Simulation summary

We ran SevenNet-l3i5 (machine-learned potential) on V_Se^0 (next to 2 Ni and 1 Rh) in RhNi3Se8 [P-3m1, no. 164] (vs. pure elements, 36 atoms/cell) (remark: doubtful: it includes the strain energy of another functional's geometry) and found that its formation enthalpy is 0.90 eV.
When Ti_Hf^0 (site 1 of 3) in Hf5TiN6 [P-6m2, no. 187] (vs. pure elements, 48 atoms/cell) is calculated with mBEEF (remark: doubtful: it includes the strain energy of another functional's geometry), the formation enthalpy is 0.42 eV.
When a neutral Sb vacancy in Ti4SbN2S [P-6m2] (32-atom cell, from the pure elements) is calculated with GGA-PBEsol, the formation enthalpy is 1.35 eV.
We ran GGA-PBEsol on V_O^0 in CsO4Br [I41/amd, no. 141] (vs. pure elements, 24 atoms/cell) and found that its formation enthalpy is -0.50 eV.
We ran optB88-vdW on B_i^0 in Sc2Pd2Ag [P4/mbm, no. 127] (vs. pure elements, 30 atoms/cell) (remark: doubtful: it includes the strain energy of another functional's geometry) and found that its formation enthalpy is 1.19 eV.
We ran r²SCAN on Se_i^0 in Ca8N4Se [I-4m2, no. 119] (vs. pure elements, 26 atoms/cell) and found that its formation enthalpy is -3.75 eV.
We ran HSE on V_F^0 in Na2ThF6 [P-31m, no. 162] (vs. pure elements, 27 atoms/cell) (remark: doubtful: it includes the strain energy of another functional's geometry) and found that its formation enthalpy is 6.70 eV.
We ran r²SCAN+rVV10 on Si_Sn^0 in ordered Sn0.25Si0.75 [Cm, no. 8] (40-atom cell, Sn-rich growth conditions) and found that its formation enthalpy is -0.64 eV.
When V_Ca^0 (site 2 of 2) in Ca3Pd4Al4 [I-42m, no. 121] (vs. pure elements, 33 atoms/cell) is calculated with optB88-vdW (remark: doubtful: it includes the strain energy of another functional's geometry), the formation enthalpy is 2.45 eV.
We ran LAK on a neutral As-on-Sb antisite (site 3 of 4) in InGa4AsSb4 [Cm] (30-atom cell, from the pure elements) (remark: doubtful: it includes the strain energy of another functional's geometry) and found that its formation enthalpy is -0.47 eV.
We ran GGA-PBEsol on a neutral La-on-Y antisite in Mg5LaY2 [I4/mmm] (40-atom cell, from the pure elements) and found that its formation enthalpy is 0.13 eV.
When a neutral Cr vacancy in CrGa3 [P42/mnm] (32-atom cell, Ga-rich) is calculated with SevenNet-0 (machine-learned potential), the formation enthalpy is 0.44 eV.
When a neutral Zr vacancy in a sheet of HfZrS2Te2 (36-atom cell, from the pure elements) is calculated with PET-OMat-S (machine-learned potential), the formation enthalpy is 6.11 eV.
We ran HSE on Cu_i^0 in K2TiWN4 [I-4, no. 82] (vs. pure elements, 40 atoms/cell) (remark: doubtful: it includes the strain energy of another functional's geometry) and found that its formation enthalpy is 2.89 eV.
We ran GGA-PBEsol on V_W^0 (site 4 of 4) in W5Mo7 [P2/m, no. 10] (24-atom cell, Mo-rich growth conditions) and found that its formation enthalpy is 3.26 eV.
When V_Au^0 in Mg4AuCu [I422, no. 97] (vs. pure elements, 48 atoms/cell) is calculated with GGA-PBEsol, the formation enthalpy is 2.11 eV.
We ran rVV10 on V_Te^0 (site 2 of 4) in TiMo3Te8 [Cm, no. 8] (vs. pure elements, 24 atoms/cell) and found that its formation enthalpy is 2.85 eV.
When V_H^0 (site 3 of 5) in InNH5OF4 [P-1, no. 2] (vs. pure elements, 24 atoms/cell) is calculated with LDA, the formation enthalpy is 3.41 eV.
When a neutral S vacancy (next to 1 Cd and 3 Zn) in Cd2Zn3S3Se2 [Cm] (30-atom cell, from the pure elements) is calculated with vdW-DF3-opt2 (remark: doubtful: it includes the strain energy of another functional's geometry), the formation enthalpy is 3.15 eV.
When a neutral Be vacancy (11-fold site) in Be4B [P4/nmm] (40-atom cell, B-rich) is calculated with MS-B86bl (remark: doubtful), the formation enthalpy is 0.90 eV.
We ran PET-OMat-S (machine-learned potential) on V_Ti^0 (next to 4 Al, 6 Cu and 4 Ti) in Ti2CoCu3Al2 [Pm, no. 6] (vs. pure elements, 32 atoms/cell) and found that its formation enthalpy is 1.77 eV.
When a neutral Ni-on-In antisite in Y3NiIn3Si2 [P31m] (27-atom cell, from the pure elements) is calculated with HSE (remark: doubtful: it includes the strain energy of another functional's geometry), the formation enthalpy is -0.21 eV.
We ran GGA-PBEsol on Al_Cu^0 in Ti4CuAl [P4/mmm, no. 123] (vs. pure elements, 24 atoms/cell) and found that its formation enthalpy is -0.26 eV.
When V_Ga^0 (site 3 of 4) in In3Ga4AsSb6 [Cm, no. 8] (vs. pure elements, 42 atoms/cell) is calculated with r²SCAN, the formation enthalpy is 2.55 eV.
We ran r²SCAN on Nb_Te^0 in Ag3NbSe2Te2 [Cmm2, no. 35] (vs. pure elements, 32 atoms/cell) and found that its formation enthalpy is 5.26 eV.
When V_Ag^0 in NiAgAl3 [P3m1, no. 156] (vs. pure elements, 45 atoms/cell) is calculated with LDA (remark: doubtful: it includes the strain energy of another functional's geometry), the formation enthalpy is 0.94 eV.
When V_Al^0 (site 3 of 3) in AgAl6 [R-3m, no. 166] (28-atom cell, Ag-rich growth conditions) is calculated with PET-MAD-S 1.6 (machine-learned potential), the formation enthalpy is 0.73 eV.
We ran PET-MAD-S 1.6 (machine-learned potential) on a neutral Cd-on-Te antisite (next to 3 Cd and 3 Pb) in Pb2CdSnTe4 [R3m] (32-atom cell, from the pure elements) and found that its formation enthalpy is 1.80 eV.
We ran GGA-PBEsol on V_Pt^0 (site 2 of 4) in Hf2Pt9Bi [P4/mmm, no. 123] (vs. pure elements, 24 atoms/cell) and found that its formation enthalpy is 2.18 eV.
When V_Zr^0 (14-fold site) in Zr5Al2Sn [Fmmm, no. 69] (vs. pure elements, 32 atoms/cell) is calculated with GGA-PBEsol, the formation enthalpy is 2.72 eV.
When V_S^0 in SnSTe [I41md, no. 109] (vs. pure elements, 24 atoms/cell) is calculated with HSE (remark: doubtful: it includes the strain energy of another functional's geometry), the formation enthalpy is 0.77 eV.
We ran GGA-PBEsol on Sb_As^0 in PtSbAs [P213, no. 198] (vs. pure elements, 48 atoms/cell) and found that its formation enthalpy is 0.26 eV.